Formula & System & Theory & Remark & Result \\
\hline
the reaction TaF5* + AlCl3* → AlCl3F* + TaF4* on Al-terminated Al3Ta(110) & - & optB88-vdW//rev-vdW-DF2 & this method puts whole depositions too far uphill & energy change of the surface reaction, each species adsorbed on its own -0.24 eV \\
breakdown of Ir(C$_2$H$_4$)$_2$ already adsorbed on Al/Ir-terminated IrAl(110) into Ir(C$_2$H$_4$)* and C$_2$H$_4$* & - & optB88-vdW//rev-vdW-DF2 & this method puts whole depositions too far uphill & energy change of the surface reaction, each species adsorbed on its own -0.05 eV \\
reaction MeCpH* → (MeCp)* + H* on Rh(211) & MeCpH: 1-methylcyclopentadiene & rev-vdW-DF2 & not checked against measurements & energy change of the surface reaction, each species adsorbed on its own -0.28 eV \\
reaction Mo(HN(CH3)2)(N(CH3)2)N* → Mo(N(CH3)2)N* + HN(CH3)2* on Mo/N-terminated β-Mo2N(001) & - & RPBE//rev-vdW-DF2 & this method puts whole depositions too far uphill & energy change of the surface reaction, each species adsorbed on its own -0.13 eV \\
CH$_3$CNCH$_3$(ads) → CH$_3$CNCH$_2$(ads) + H(ads) on RhAl(110) with mixed Al/Rh termination & - & rev-vdW-DF2 & not checked against measurements & energy change of the surface reaction, each species adsorbed on its own 0.64 eV \\
the reaction COH* → OH* + C* on Al-terminated θ-CuAl2(001) & - & rev-vdW-DF2 & not checked against measurements & energy change of the surface reaction, each species adsorbed on its own -1.59 eV \\
Cu2O(100) with 5.6 bridging OH per nm² (a model of copper's native oxide) & reaction Ru(EtCp)(dmpd) → C14H19Ru* + H* (by C-H scission; Ru(EtCp)(dmpd) = (2,4-dimethylpentadienyl)(ethylcyclopentadienyl)ruthenium), 1.43 nm² cell & optB88-vdW//r2SCAN+rVV10 & not checked against measurements & energy of the adsorbed products relative to the separated reactants 0.03 eV \\
conversion of adsorbed Ti(NH)Cl$_2$ to adsorbed Ti(HCl)NCl on the N/Ti-terminated TiN(100) surface & - & RPBE//rev-vdW-DF2 & this method puts whole depositions too far uphill & energy change of the surface reaction, each species adsorbed on its own 2.72 eV \\